First-principles data

Q: What does hybrid DFT (HSE06) give for AgCuGeSe3 (Cc)?
A: The calculated smallest direct band-gap energy Eg,dir is 0.45 eV, the bandgap calculated with spin–orbit coupling (SOC) is 0.40 eV and the calculated direct gap Eg,dir with spin-orbit coupling included is 0.42 eV.